{"formula": "ordered Cd₀.₅Zn₀.₅Te₀.₇₅Se₀.₂₅", "sg": "No. 160", "xc": "Stillinger-Weber (force field)", "remark": "doubtful: the cell and its end members may not have kept one structure", "energy of mixing from CdZnSe2 and CdZnTe2 in the R3m structure [meV/atom]": -3.742}